Formula  Space group  System  Method  Remark  Result
clean HfN(100) surface  -  recoil ejection of N from the surface, N knocked outward at 0° to the surface normal, no atom higher, 5 N-Hf bonds to the substrate, 0.82 nm² supercell at 0 K  PBEsol on r2SCAN geometries  not checked against measurements  energy cost of removing a neutral nitrogen atom with all atomic positions fixed 9.17 eV
Cl on O's site in amorphous In-Ga-Zn oxide (In:Ga:Zn = 2:1:2)  -  at an O site originally bonded to Zn at 2.01 Å, In at 2.08 Å, In at 2.19 Å, In at 2.24 Å  DD-PBE0  a learned potential made the glass; not checked against measurements; one site in one model  reaction energy ΔE for V_O (charge 0) + ½Cl₂ → filled site (charge +1) with EF at the conduction band minimum (negative if favourable) -0.99 eV; reaction energy ΔE for V_O (charge +2) + ½Cl₂ → filled site (charge +1) with EF at the conduction band minimum (negative if favourable) -3.02 eV
Ru  P63/mmc  solute Si on the (0001) surface, unreconstructed, with the A step (close-packed, with a square microfacet), on the vicinal (01-19) surface with terraces 10.5 Å wide on average, between A and B steps in turn, one Si per 8.1 Å of step, with Si attached to the step as an adatom  PBEsol  converged only to about 0.04 eV  work function change relative to the clean surface 0.04 eV
gaseous CF3SF5  -  name: trifluoromethylsulfur pentafluoride  ωB97M-V//ωB97X-D3(BJ)  -  F 2p character of the added electron's orbital in the geometry-optimised anion 58 %; S 3s character of the added electron's orbital in the geometry-optimised anion 27 %; S 3p character of the added electron's orbital in the geometry-optimised anion 11 %; root-mean-square radius of the excess electron's orbital at the optimized anion geometry 1.7 Å
the reaction Mo(cyclo[CCHCHCHCHCH])(C6H6)* → Mo(C6H6)* + cyclo[CCHCHCHCHCH]* on Si-terminated hexagonal MoSi2(10-11)  -  -  RPBE//rev-vdW-DF2  this method puts whole depositions too far uphill  ΔE_rxn (species adsorbed separately) -1.20 eV
ordered In₀.₇₅Al₀.₂₅As  P4̄3m, No. 215  Sb substitutional on Al (Sb_Al), ordered alloy  HSE06  a further charge may be stable  highest stable charge state 2 e; lowest stable charge state q 0.00 e
gaseous La(iPrCp)3  -  name: tris(isopropylcyclopentadienyl)lanthanum  r2SCAN-D4//ωB97X-D3(BJ)  not checked against measurements  first vertical ionization energy 6.74 eV; adiabatic IE with rearrangement upon ionization 6.66 eV; adiabatic electron affinity (anion optimises to a rearranged structure) 0.52 eV; VDE of the rearranged anion 0.53 eV
a-SiO₂ with a surface OH coverage of 4.1 per nm²  -  reaction O-H* + RuO4 → O-RuO3(OH)* at a full inhibitor layer of (dimethylamino)trimethylsilane (bound by SiMe3(NMe2) + H* → SiC3H9* + C2H7N; 2.8 per nm²), less one molecule per cell,, in-plane cell area 1.45 nm², pressure of the gas 10 Pa  transition-state theory on optB88-vdW//r2SCAN+rVV10  not checked against measurements; one patch of a glass that a learned potential made; the slab has a lower form; with estimated vibrations  log10 of the rate constant from the adsorbed state in s⁻¹ at 250 °C -2.0
β-Ga₂O₃  -  N interstitial (Nᵢ), charge +2, spin 1/2, about C1 symmetry, nucleus: Ga with 4 O at 1.83 to 1.89 Å, 2.86 Å from the atom with the most spin  PBEsol on HSE06 geometries  the isotropic part lacks core polarization  Fermi contact term for ⁶⁹Ga -4.67 MHz; dipolar hyperfine coupling T(⁶⁹Ga) (A∥ = A_iso + 2T) 1.18 MHz
Ni₂Al₃  P3̄m1, No. 164  Cu substitutional on Al (Cu_Al), Al (1a) site  r2SCAN  -  relaxation volume V_rel calculated with a supercell of 180 lattice sites -1.6 Å³; d_min(defect–Ni) 2.44 Å; Bader charge of the Cu defect atom -0.14 e
CN adsorbed on Ir(111) already carrying 3.9 C adatoms per square nanometre  -  in-plane cell area 1.03 nm²  rev-vdW-DF2  the search may have missed a lower arrangement of the layer  d_min(C–Ir), adsorbate C to surface Ir 1.96 Å; C–N bond length in the adsorbate 1.17 Å
the gas-phase ion-pair formation e⁻ + SF → S⁺ + F⁻ + e⁻  -  -  B2GP-PLYP-D3(BJ)//ωB97X-D3(BJ)  not checked against measurements  thermochemical threshold at 0 K 10.44 eV
isolated neutral Mg–Rb atom pair  -  minimum-energy electronic state among those found  scalar-relativistic r2SCAN  -  highest occupied orbital eigenvalue εH at 0.5 Å -2.48 eV; highest occupied orbital eigenvalue εH at 0.6 Å -2.76 eV; highest occupied orbital eigenvalue εH at 0.7 Å -2.39 eV; highest occupied orbital eigenvalue εH at 0.8 Å -3.51 eV; highest occupied orbital eigenvalue εH at 0.9 Å -2.92 eV; highest occupied orbital eigenvalue εH at 1 Å -2.41 eV
amorphous In-Ga-Zn-O (In:Ga:Zn = 5:1:6)  -  In atom (bonded to 5 O; 3.09 Å from the defect) at interstitial H (charge -1; as a hydroxyl; nearest metals Zn at 2.3 Å, In at 2.6 Å, In at 2.8 Å, Zn at 2.9 Å and In at 2.9 Å)  r2SCAN  such values missed their lab check, which had only other elements; a learned potential made the glass; it may ionize in a larger cell; metals trap two of the electrons, and in HSE06 such forms are almost never as stable as charge +1; the sign means little, as η is near 1  ¹¹⁵In quadrupolar coupling constant C_Q 252 MHz; quadrupolar asymmetry 0.97
rutile-phase TiO₂ containing 1 Ba in place of Ti and 2 F in place of O per 16 formula units  -  lowest-energy arrangement identified, unstressed, P1, a ≤ b in the ideal rutile setting, single-domain constant-strain response at 0 K  r2SCAN+rVV10 with PBEsol's Born charges and ε∞  this method missed its lab check; the rutile cell is partly reconstructed; the rutile cell can't hold a distortion that may lower it; undoped rutile TiO2 comes out much too soft  large-signal εr (E ∥ c, ±1 MV/cm) 179; field-induced polarization at 1 MV/cm along c (stiffer field polarity) 15.42 μC/cm²; stored energy density at 1 MV/cm along c (stiffer field polarity) 7.36 J/cm³; field-induced polarisation along c at 1 MV/cm, softer sense 16.08 μC/cm²; capacitive energy density at a c-axis field of 1 MV/cm (dielectrically softer polarity) 8.03 J/cm³
gas-phase dissociation MoOCl(OMe) → MoO(OMe) + Cl  -  -  r2SCAN-D4//ωB97X-D3(BJ)  not checked against measurements  D_0 4.36 eV
bare W(110)  -  MoCl5 adsorbed on a full inhibitor layer of 2,2,6,6-tetramethyl-3,5-heptanedione (enol) (bound by Hthd → C11H19O2* + ½ H2; 1.3 per nm²), 1.48 nm² cell  r2SCAN+rVV10  -  nearest-neighbor distance from the molecule's Cl to surface W 2.54 Å; height of the precursor's Mo relative to the undisturbed layer's topmost non-H atom -0.5 Å; Bader net charge of the adsorbate -1.50 e
InGaZnO₄  P2/m, No. 10  Ag substitutional on Ga (Ag_Ga), no cation disorder, net spin moment per supercell 1 μB in charge state -1 and 0 μB in charge state -2  r2SCAN  one charge would lose its carrier to a band; from an extrapolated curve; such barriers missed their lab check, and real ones can be far lower  classical activation energy for hole capture at charge -2, from the CC diagram 0.23 eV
interstitial oxygen in amorphous indium gallium oxide (In:Ga = 1:2)  -  site of a peroxide dumbbell at defect charge 0, one O lying 1.95 Å from Ga and 2.18 Å from In, its partner 2.14 and 2.15 Å from two In atoms, Fermi level at EC, half of one O₂ molecule as reference  r2SCAN  a learned potential made the glass; not checked against measurements, and a related check on crystals missed; one site in one model  formation energy in charge state 0 0.54 eV
amorphous Al2O3 with 7.2 OH per nm²  -  Cl atom (bonded to Sn; Cl-Sn 2.39 Å; one of 2 alike) of intact adsorbed SnCl4, coverage 0.90 per nm²  HSE06 ΔSCF on r2SCAN+rVV10 geometries  not checked against measurements; one small patch, and a learned potential made the glass; the surface is metastable, as it has a lower form  EB(Cl 2p3/2) − EB(Cl 2p3/2, Cl bonded to Sn in SnCl₄ gas) -2.41 eV
gas-phase ion-pair formation e⁻ + SiF3(SMe) → SiF2(SMe)⁺ + F⁻ + e⁻  -  -  ωB97M-V//ωB97X-D3(BJ)  not checked against measurements  thermochemical threshold at 0 K 10.97 eV
a free-standing (001) film of 6 cation layers cut from polar orthorhombic (Pca21) HfO2  -  polar axis c, 1×2 cell, with 2 × (OH⁻ added on the positive face and H⁺ added on the negative face), doped with 1 Ba for Hf and 1 O vacancy per 52 Å² cell, dopants in the outermost cation layer at the polarization's negative face  LDA on r2SCAN+rVV10 geometries  not checked against measurements; sensitive to the arrangement of H  ΔE_vac(doped) − ΔE_vac(undoped) with ΔE_vac taken as positive minus negative polar face -0.57 eV
interstitial H near the interface of nitrided SiO2 on the polar faces of 4H-SiC  -  4.9 Å into the 4H-SiC from interface 1, the Si face, (0001), of 4H-SiC against nitrided SiO2, bonded to 1 C + 1 Si at charge +1, bonded to 2 Si at charge -1  TASK  one site in one model; shallow levels aren't counted; its depth differs with its charge  thermodynamically stable charge state with EF at the 4H-SiC valence band maximum 1 e; thermodynamically stable charge state with the Fermi level at the 4H-SiC CBM -1 e
gas-phase dissociative ionization e⁻ + ZrF4(PMe3) → ZrF3(PMe3)⁺ + F + 2 e⁻  -  -  ωB97M-V//ωB97X-D3(BJ)  not checked against measurements  thermochemical threshold at 0 K 12.19 eV